Formula	Space group	System	Theory	Shortest Si-O distance (among the unstrained crystal's neighbours, at the highest stress) [Å]	Longest Si-O distance (among the unstrained crystal's neighbours, at the highest stress) [Å]
O2Si	P3121	α-quartz structure, in compression along [10-10], other stresses relaxed	r2SCAN meta-GGA	1.6	1.63